Calculated properties

PdReCl$_{6}$ (P$\bar{3}$1c) by r2SCAN+rVV10 => V/N 23.8 Å^3/atom